Calculated properties

| formula | space group | functional | result |
|---|---|---|---|
| C₁₄H₁₆O | P1̄, triclinic | r2SCAN+rVV10 | mean electron mass 5.30 m_e |
| calcium gold fluoride (CaAuF₆) | P1̄, triclinic | r2SCAN | gap slope with pressure 7.0 meV/GPa; calculated gap slope with log volume -0.26 eV; calculated least direct gap slope with log volume -0.23 eV; log moment slope with log volume -0.09; hydrostatic bulk modulus 36.7 GPa |
| YBiO₂S | P2₁/m, monoclinic | r2SCAN | bulk modulus 88 GPa |
| Cs4Ge(P2S6)2 | C2/c | r2SCAN+rVV10 | elastic constant (C46) 3.0 GPa |
| La₅Ni₅Zn₂ intermetallic | C2/m, monoclinic | r2SCAN | unscreened plasma energy of free electrons 2.50 eV; least unscreened plasma energy over polarisations 1.98 eV; lowest plasmon 11.80 eV; sunlight absorbed by an opaque piece 41 %; daylight through a 10 nm film 21 %; width of hyperbolic range 0.00 eV |
| NiIr intermetallic | C2/m, monoclinic | r2SCAN | field gradient Vzz (Ni) 1.74 ×10²¹ V/m²; field gradient's asymmetry (Ni) 0.34; quadrupole coupling size (Ni) 6.82 MHz; highest NQR line (Ni) 3.47 MHz |
| Cu₃(TeO₃)₂Cl₂ | C2/m, monoclinic | r2SCAN+U+rVV10 | largest spin moment within a sphere 0.70 μB |
| Cs2LiCoO4 | Fddd | r2SCAN+U | field gradient Vzz (O) 7.91 ×10²¹ V/m²; field gradient's asymmetry (O) 0.52; quadrupole coupling size (O) 4.90 MHz; highest NQR line (O) 1.40 MHz |
| C₇H₁₁NO₄S | P1̄, triclinic | r2SCAN+rVV10 | mean Bader charge (C) 0.01 e; mean Bader charge (H) 0.30 e; mean Bader charge (O) -1.37 e; mean Bader charge (N) -1.22 e; mean Bader charge (S) 3.41 e |
| BaAg₂SnTe₃S | P1, triclinic | r2SCAN+rVV10 | elastic constant (C44) 15.0 GPa; elastic constant (C55) 14.1 GPa; elastic constant (C66) 13.3 GPa; elastic constant (C14) 0.9 GPa; elastic constant (C15) 0.1 GPa; elastic constant (C16) -11.8 GPa |
| ZrVFe intermetallic | Imma, orthorhombic | r2SCAN | volume 16 Å³/atom |
| GdTl intermetallic | P4/mmm, tetragonal | r2SCAN | energy of formation -0.5 eV/atom |